crystal	case	theory	remark	indium-115 quadrupole coupling constant eQV_zz/h [MHz]	Voronoi spin population of the atom [electrons]
c-indium sesquioxide	carbon at the oxygen position paired with gallium at the indium position (CO–GaIn), charge +3, spin 1/2, on the In site with 6 O at a mean 2.19 Å, about C1 symmetry, nucleus: In with 5 O at 2.06 to 2.17 Å, 3.53 Å from the atom with the most spin	PBEsol on HSE06 geometries	probably depends on the cell's size	69.7	0.032